Ga2SeSTe (space group Cc) by DFT (PBEsol) => vt (polycrystal) 1.960 km s⁻¹, θD from elastic constants 216.2 K
ordered Hf0.5Ti0.5N (space group C2/m), (100) facet, slab thickness = 13.9 Å by DFT-LDA => average DOS within approximately ±0.2 eV of the Fermi level 0.448 states/eV per atom
Sc-Fe-Al compound ScFe2Al4 (space group I4/mmm), neutral vacancy on the Sc sublattice, 28-atom simulation cell by DFT (PBEsol) => average DOS within approximately ±0.4 eV of the Fermi level 0.570 states/eV per atom, spin polarization P close to the Fermi level -17.03 %, cell spin magnetic moment 10.51 μ_B, largest local spin magnetic moment μ_spin 1.509 μ_B
SbAs5S3Se6 (space group Cm) by rev-vdW-DF2 => optical absorption threshold at 10 per micron 1.089 eV, R at 589 nm 60.92 %, index of refraction n for 589 nm light 5.908, k at 589 nm 3.571, index of refraction n for 193 nm light 0.833, k at 193 nm 1.432
ZrCr2Al4 (space group I4/mmm) by DFT (PBEsol) (remark: doubtful: the cells may differ in a second way, such as a distortion that only some of them made, so their differences needn't come from the stated change) => average DOS within approximately ±0.4 eV of the Fermi level 0.736 states/eV per atom
Zr-Zn compound Zr2Zn3 (space group P4/mbm), neutral vacancy on the Zn sublattice (4-fold site), 30-atom simulation cell by HSE06 hybrid DFT => average DOS within approximately ±0.4 eV of the Fermi level 0.341 states/eV per atom
potassium lithium arsenide (KLi2As) (space group Pmmn), (100) facet, slab thickness = 8.9 Å by PET-MAD-S 1.6 (machine-learned potential) => surface energy γ 0.64 J/m²
IrPd3As8 (space group R-3), (0001) surface, 6.9 Å film by r2SCAN meta-GGA => mean nearest-neighbour distance 2.494 Å, film thickness (nucleus to nucleus) 6.083 Å, minimum interatomic distance 2.442 Å
titanium vanadium oxide (TiV3O8) (space group Pm) by r2SCAN0 => calculated electronic gap between occupied and empty levels 3.612 eV, largest local spin magnetic moment μ_spin 0.815 μ_B
Yb-Zn compound YbZn11 (space group I41/amd), Cd at the Zn position (site 1 of 3), 1/22 substitution by MS1 => average DOS within approximately ±0.4 eV of the Fermi level 0.184 states/eV per atom
HfH2Se2 (space group C2/m), (110) facet, slab thickness = 13.2 Å by DFT (PBEsol) => calculated minimum vertical band gap 0.885 eV
iridium ruthenium oxide (Ir3RuO8) (space group R-3) by v2-sregTM (remark: doubtful: the average over energy may be far from the value at the Fermi level itself, and can even change the other way) => average DOS within approximately ±0.4 eV of the Fermi level 0.614 states/eV per atom
SnGe5Te6 (space group Pm), neutral Te vacancy (site 1 of 4), 24-atom cell by r2SCAN meta-GGA => calculated electronic gap between occupied and empty levels 0.000 eV
Ni-Cu-In compound Ni2CuIn2 (space group P3m1), (11-20) facet, slab thickness = 4.2 Å by r2SCAN+rVV10 => work function φ 4.50 eV
CaAu5 (space group P6/mmm), Ni substituting for Au (8-fold site), 1 in 30 by r2SCAN meta-GGA (remark: doubtful) => energy of substitution 0.04 eV
Ag2GeS2Te (space group Imm2), (010) surface, 17.8 Å film by HISS => ionization potential 5.86 eV
Ti2PtAl3 (space group P63/mmc), neutral Al-on-Pt antisite, 36-atom cell, from the pure elements by BEEF-vdW (remark: doubtful: it includes the strain energy of another functional's geometry) => E_f 1.78 eV
beta′-TiCu4, (100) facet, slab thickness = 8.7 Å by DFT-LDA => work function φ 4.82 eV
Sc-Mn-Pt compound Sc2MnPt9 (space group P4/mmm) by HSEsol => largest local spin magnetic moment μ_spin 4.336 μ_B
ordered Zr0.5Ti0.5N (space group I41/amd) by SCAN+rVV10 => calculated bandgap energy 0.00 eV
SiTe2 (silicon ditelluride) (space group C2/c), In at the Si position, 1/12 substitution by r2SCAN+D3(BJ) => energy of substitution -0.09 eV
strontium lead hafnium oxide (SrPbHf2O6) (space group Cm) by SCAN => harmonic mean of the directional hole effective masses 1.644 m₀
ZnC4H2O4 (space group C2/c), P substituting for C (next to 1 H), 1 in 16 by r2SCAN meta-GGA (remark: doubtful: it includes the strain energy of another functional's geometry) => energy of substitution 1.13 eV
Ta-Mo-Co compound Ta6Mo5Co (space group Immm), (001) facet, slab thickness = 13.5 Å by HISS => work function φ 4.89 eV
SrHOBr (space group P63mc), (11-20) surface, 8.3 Å film by HSE06 hybrid DFT => surface energy γ 0.37 J/m²
sodium cadmium tin telluride (Na2CdSnTe4) (space group I-4), Bi at the Sn position, 1/4 substitution by r2SCAN meta-GGA => unit-cell parameter a 7.259 Å, length of lattice vector c 11.79 Å, ⟨d⟩ from the doped site to its 4 NNs 2.939 Å, relative change in volume per atom 1.258 %
SrSbS2I (space group P21/m), (010) surface, 7.9 Å film by HSE06 hybrid DFT (remark: doubtful: it includes the strain energy of another functional's geometry) => surface energy γ 0.25 J/m²
chromium cobalt iridium carbide (Cr4Co3IrC2) (space group Cm) by SevenNet-l3i5 (machine-learned potential) => vt (polycrystal) 2.636 km s⁻¹, θD from elastic constants 403.2 K
Ca2MgCu2 (space group P-3m1), neutral Ca vacancy, 30-atom cell by r2SCAN+rVV10 => average DOS within approximately ±0.4 eV of the Fermi level 0.604 states/eV per atom
Co3Ni (space group I4/mmm), (100) surface, 5.2 Å film by PBEsol+DMFT => largest screened d-shell local moment in the paramagnetic phase 1.476 μ_B, largest unscreened (instantaneous) d-shell local moment 1.821 μ_B, effective mass enhancement 3.906
GaVO4 (gallium orthovanadate) (space group P2/c) by DFT (PBEsol) => V/N 9.6 Å³/atom
Sr3AsBi (space group Pmmn), (100) facet, slab thickness = 4.8 Å by DFT (PBEsol) => work function φ 2.75 eV